First-principles data

At the HISS level, an O vacancy adjacent to the Ge(001)/GeO2 interface in model 2 (1.5 Å into the Ge from interface 1, total charge 0, reaction: Ge-Ge + H2O → Ge-OH + H-Ge) (remark: one path at one site in one model; the products have a lower arrangement; not checked against measurements) shows an energy of the transition state relative to the final state of 0.82 eV and an energy of reaction (final minus initial state) of 1.48 eV.

At the RPBE//r²SCAN+rVV10 level, the reaction AsH2* → AsH* + H* (decomposition of an adsorbed fragment; the group's H moves to a surface Si atom that is two bonds from its site, and its As atom bonds to a surface Ge atom that is two bonds from its site) at the two atoms of one dimer (Si-AsH2 and Si-H) on otherwise bare Si0.5Ge0.5(001)-2×1 surface, biaxially strained by −2.0% to match the in-plane lattice of Si (2.36 nm² cell) (remark: r2SCAN+rVV10 missed its lab check on barriers; a state with two lone dangling bonds may have a lower, spin-polarized form; one random arrangement of the alloy; the reference surface relaxed to a lower form) shows a ΔE‡_rev of 0.49 eV.

According to rev-vdW-DF2//r²SCAN+rVV10, the reaction Al(CH3)3(g) → Al(CH3)2* + CH3* (dissociative adsorption; Al(CH3)2 goes to the N rest atom and CH3 to the Al adatom) at an adatom and the nearest rest atom (bare Al and bare N) on clean AlN(000-1)-(2×2) surface with Al adatoms (1.00 nm² cell) (remark: r2SCAN+rVV10 missed its lab check on barriers; other bonds change too) has a ΔE‡_rev of 2.08 eV.

According to r²SCAN+rVV10, the etch step *GaBr + HBr(g) → *GaBr-Br + H (on 1 P), where Br is shared with Ga (HBr splitting its H-Br bond; once the site has reacted with 1 HBr) on clean GaP(110) (1.25 nm² cell) (remark: not checked against measurements; a barrierless path may exist; a higher saddle may lie on the way; the product is barely a minimum; the saddle covers only a later part of the step; the saddle covers only part of the step) has an activation barrier in the reverse direction of 0.02 eV.

According to rev-vdW-DF2//r²SCAN+rVV10, the reaction OH* + CF3COOH → O2CCF3* + H2O (surface group's replacement) on hydroxylated anatase TiO2(001) with 4.7 terminal OH/nm² (1.28 nm² cell) (remark: not checked against measurements; a higher saddle may lie on the way; the saddle covers only a later part of the step; the saddle covers only part of the step) has a backward barrier from the adsorbed products of 0.01 eV.

At the r2SCAN meta-GGA level, the •Ga≡N3 defect near the SiO2/GaN(1-100) interface (0.7 Å into the GaN from interface 1, total charge +1, reaction: Ga-H + H on an anion → bare Ga + H2) (remark: one path at one site in one model; the H2 is bound to the site; the end is hardly a minimum; not checked against measurements) shows an energy of the transition state relative to the final state of 0.03 eV and an energy of reaction (final minus initial state) of 0.19 eV.

At the HSE06 hybrid DFT level, oxygen vacancy (V_O) close to the interface between amorphous Al2O3 and amorphous SiO2 (2.1 Å into the amorphous Al2O3 from interface 1, total charge +2, reaction: H in the O vacancy + H on a nearby anion → the vacancy + H2) (remark: one path at one site in one model; an end point may not be fully relaxed; may include a change elsewhere in the stack; not checked against measurements) shows an energy of the transition state relative to the final state of 1.04 eV.

At the r2SCAN meta-GGA level, a Ge dangling bond (backed by two Si and one Ge) near the interface of SiO2 on relaxed Si0.5Ge0.5(001) (1.4 Å into the Si0.5Ge0.5 from interface 1, total charge +1, reaction: Ge-H + H on an anion → bare Ge + H2) (remark: one path at one site in one model; the same calculation in HSE06 missed its lab check) shows an energy of the transition state relative to the final state of 0.41 eV.

According to HSE06 hybrid DFT, the •Ga≡N3 defect near the HfO2/GaN(0001) interface (0.7 Å into the GaN from interface 1, the Ga face, (0001), of GaN against HfO2, total charge 0, reaction: Ga-H → bare Ga + H on a nearby anion) (remark: one path at one site in one model; the products have a lower arrangement; not checked against measurements) has an energy of the transition state relative to the final state of 0.16 eV and an energy of reaction (final minus initial state) of 2.04 eV.

At the rev-vdW-DF2//r²SCAN+rVV10 level, the etch step SF6(g) → 2 F (each on 1 In) + SF4 (near the surface, with no covalent bond to it) (SF6 breaking its S-F bond) on bare InP(110) (1.47 nm² cell) (remark: not checked against measurements; a spin crossing wasn't calculated; its electronic state is in doubt) shows an activation barrier in the reverse direction of 1.45 eV.

According to HSE06-D3(BJ)//r²SCAN+rVV10, the reaction O-Zr(NEtMe)3* → O-Zr(NEtMe)(NMeCHMe)* + HNEtMe (hydrogen transfer between ligands; following O-H* + Zr(NEtMe)4 → O-Zr(NEtMe)3* + HNEtMe; the grafted Zr is bonded to one O and one OH of the surface) on low-cristobalite SiO2(101) carrying 4.9 single (Q³) SiOH groups per 100 Å² (1.63 nm² cell) (remark: not checked against measurements; other bonds change too) has a backward activation energy from the adsorbed product complex of 0.87 eV and an overall kinetic barrier (largest E_later − E_earlier over all pairs of states, counting desorption) of 1.67 eV.

At the ωB97M-V//r²SCAN+rVV10 level, the reaction SiCl3* → SiCl2* + Cl* (further dissociation; following Si2Cl6 → SiCl3* + SiCl3*; the grafted Si is bonded to one N of the surface; SiCl3 = trichlorosilyl) on adsorbate-free β-Si3N4(0001) (1.50 nm² cell) (remark: not checked against measurements; other bonds change too; the starting surface has a lower form) shows a ΔE‡_rev of 3.51 eV.

According to HSE06 hybrid DFT, a near-interface Si dangling bond with two O and one Si back-bonds at SiO2 on Si(001) (model 2) (0.9 Å into the amorphous SiO2 from interface 1, total charge 0, reaction: Si-F + H2O → Si-OH + HF) (remark: one path at one site in one model; the products have a lower arrangement; not checked against measurements) has an energy of the transition state relative to the final state of 1.01 eV and an energy of reaction (final minus initial state) of 0.41 eV.

At the HSE06-D3(BJ)//r²SCAN+rVV10 with a ωB97M-V cluster correction level, the etch step (*Ge)2GeI2 + I2(g) → (*Ge)GeI3 + *GeI (I2 breaking the Ge-Ge back bond; once the site has reacted with 1 HI) on Ge(111), with one H on each top Ge atom (1.25 nm² cell) (remark: r2SCAN+rVV10 missed its lab check on barriers; a ligand bridges two atoms, which the equation doesn't show; a lower path may exist; other bonds change too) shows an activation barrier in the reverse direction of 0.65 eV.

At the RPBE//r²SCAN+rVV10 level, the etch step ClF(g) → Cl (on the site's neighbour Si and a further Si) + F (on the site's own Si), with the surface's Si-Si parted, and Si-Cl formed (the first reaction of ClF near the Si-Si dimer bond of (*Si)2(*SiCl)SiCl) on Si(100)-(2×1), with one Cl on each dimer atom (1.18 nm² cell) (remark: r2SCAN+rVV10 missed its lab check on barriers; a ligand bridges two atoms, which the equation doesn't show; a state is metallic, and so sensitive to the k-mesh; another bond may react more easily) shows a backward activation energy Ea,b of 2.43 eV.

At the RPBE//r²SCAN+rVV10 level, the etch step *GaBr + HBr(g) → *GaBr-Br + H (on 1 N), where Br is shared with Ga (HBr splitting its H-Br bond; once the site has reacted with 1 HBr) on clean GaN(10-10) surface (0.99 nm² cell) (remark: not checked against measurements; a barrierless path may exist; the molecule first splits at other atoms; the product isn't quite the equation's; the saddle may be that of another motion) shows an energy barrier for the reverse reaction, starting from an intermediate of 2.27 eV.